Task: estimate the HSE06 result for neutral C at an interstitial site in hexagonal CaCo3B2 (No. 191) (36-atom cell).
Answer: density of states within about 0.4 eV of the Fermi level 0.187 states/eV per atom

Q: What does BEEF-vdW give for a slab model of the (100) surface of HfMo2Ga2 (about 10 Å thick (on the ordered crystal's own axes), with Al for the outermost Ga)?
A: The density of states within about 0.2 eV of the Fermi level is 0.727 states/eV per atom.

Task: estimate the r2SCAN+D3(BJ) result for rhombohedral Hf2VSe6 (No. 148) (remark: doubtful).
Answer: density of states within about 0.4 eV of the Fermi level 0.451 states/eV per atom

Task: estimate the GGA-PBEsol result for the (010) surface of Al2AsSb (R-3m) (3.8 Å film).
Answer: work function 4.65 eV

Task: estimate the r²SCAN result for monoclinic Cd4Se2STe (No. 8).
Answer: volume 29.5 Å³/atom

Q: What does GGA-PBEsol give for the (10-10) surface of Y2SnN (P63/mmc) (15.1 Å film)?
A: The density of states within about 0.2 eV of the Fermi level is 0.491 states/eV per atom.

Q: What does LDA give for an O-for-S substitution (3-fold site) in rhombohedral Ir3S8 (No. 148) (1 in 24)?
A: The density of states within about 0.4 eV of the Fermi level is 0.253 states/eV per atom.

Task: estimate the r²SCAN result for the (10-11) surface of ZrCo6Si6 (P6/mmm) (11.0 Å film).
Answer: density of states within about 0.2 eV of the Fermi level 0.571 states/eV per atom